an O vacancy near the interface of amorphous Al2O3 on amorphous InGaZn4O7, 5.1 Å into the amorphous Al2O3 from interface 2, at a site bonded to 3 Al by HSE06 (remark: one site in one model; one charge is only metastable; a lower structure may be missing; this method missed its lab check; includes rebonding) → ΔQ (+2/0) 10.7 amu^½ Å